r²SCAN gives P in place of Si at the MoSi<sub>2</sub>(110) (tetragonal) / TiN(111) (Ti-terminated) coincidence interface (1 solute per 0.71 nm², 4:9 surface unit cell match, twist angle 0.1°, TiN strain 0.9% and 0.6%) (remark: not checked against measurements; an idealized interface, with no sites tried inside the TiN; the conductor would break within itself first) a surface segregation energy of a substitutional solute from bulk MoSi<sub>2</sub> onto the MoSi<sub>2</sub> fracture surface (< 0 when bound) of -0.38 eV.

r²SCAN predicts that Cl replacing Mo at the (103)[010] STGB in C11b MoSi<sub>2</sub> (0.99 nm² per solute atom) (remark: not checked against measurements) has an energy to transfer the solute from a substitutional site in bulk MoSi<sub>2</sub> to the free-surface site where cleavage leaves it of -6.79 eV.

r²SCAN gives Mo-for-Si substitution at the CSL interface of tetragonal MoSi<sub>2</sub>(110) and WC-type TaN(0001) (Ta-terminated) (Γ = 1/0.71 nm⁻² (antisite atoms), 4:9 surface-cell registry, azimuthal rotation 0.1°, TaN strained 2.8% and 2.5%) (remark: not checked against measurements; an idealized interface, with no sites tried inside the TaN; the host has moments that may be an artifact; the conductor would break within itself first) a free-surface segregation energy from a substitutional site in bulk MoSi2 (negative if bound) (antisite atom on the TaN fracture surface) of -1.82 eV.

r²SCAN gives S substituting for Si at the coincidence interface of tetragonal MoSi<sub>2</sub>(110) with Ti(0001) (one solute per 0.71 nm² of interface, lattice-matched at 4:9 surface cells with a 0.1° twist, mismatch strain of 2.8% and 2.5% taken up by Ti) (remark: not checked against measurements; an idealized interface, with no sites tried inside the Ti; a lower structure may exist; a lower, rearranged form isn't counted; the conductor would break within itself first) a surface segregation energy of a substitutional solute from bulk MoSi<sub>2</sub> onto the MoSi<sub>2</sub> fracture surface (< 0 when bound) of -2.47 eV.